First-principles data

## Fe<sub>4</sub>CoPd<sub>2</sub>Ni (I4/mmm), (001) plane strained biaxially by -1.2%
EAM (force field) results
energy relative to the unstrained cell: 1.439 meV/atom
mean in-plane stress, positive in tension: -1.601 GPa

## Sr<sub>2</sub>MgIn<sub>3</sub> (Cm)
MACE-MPA-0 (machine-learned potential) results
shear modulus (Hill average): 18.62 GPa
Young's modulus (Hill average): 46.08 GPa
Poisson's ratio (Hill average): 0.237
longitudinal speed of sound in a polycrystal: 3.299 km/s
transverse speed of sound in a polycrystal: 1.936 km/s
elastic Debye temperature: 204.9 K

## Sc<sub>2</sub>TaVO<sub>8</sub> (Amm2)
SevenNet-0 (machine-learned potential) results
volume: 14.2 Å³/atom

## Sc<sub>2</sub>AlNbO<sub>7</sub> (Cm)
r2SCAN meta-GGA results
median energy of the optical transitions: 8.515 eV

## SbAs<sub>3</sub>Se<sub>6</sub> (P2<sub>1</sub>/m)
HSE06+D3(BJ) results
calculated band gap: 0.92 eV

## PdCu4 (P42/m), +1.2% biaxial strain in the (001) plane
r2SCAN meta-GGA results
strain normal to the (001) plane: -1.718 %

## Cs2PdTe2 (Immm)
vdW-DF results
hole mass (harmonic mean over directions): 0.681 m_e

## Ba<sub>2</sub>MgN<sub>6</sub>C<sub>6</sub>O<sub>6</sub> (R-3)
DFT (PBEsol) results
remark: doubtful
hole mass (harmonic mean over directions): 4.905 m_e

## ordered Ba<sub>1.5</sub>Ca<sub>0.5</sub>Ti<sub>2</sub>O<sub>5</sub> (I4/mmm)
HSE06 hybrid DFT results
calculated band gap: 0.00 eV

## Ta2MnPt9 (P4/mmm)
HISS results
net magnetic moment: 0.42 μB/atom

## ordered ZrNBr<sub>0.25</sub>Cl<sub>0.25</sub>I<sub>0.5</sub> (C2)
HSE06+D3 results
volume: 23.5 Å³/atom

## Sn4Te5S (C2/m)
r2SCAN meta-GGA results
remark: doubtful: the result may have an error that comes from the set-up or the analysis
mean distance from the Sn site to its first shell of neighbours: 3.024 Å

## VWHf<sub>2</sub>C<sub>4</sub> (R-3m)
r2SCAN meta-GGA results
density of states within about 0.2 eV of the Fermi level: 0.357 states/eV per atom

## HgCl<sub>2</sub> (mercury(II) chloride) (Pnma)
r2SCAN+D3(BJ) results
calculated band gap: 3.16 eV
experimental value: band gap 4.4 eV

## La<sub>2</sub>Au<sub>6</sub>Tl (P-3m1)
vdW-DF3-opt2 results
volume: 22.8 Å³/atom

## TiMo<sub>5</sub>NiPt (Pmm2)
BEEF-vdW results
density of states within about 0.2 eV of the Fermi level: 1.160 states/eV per atom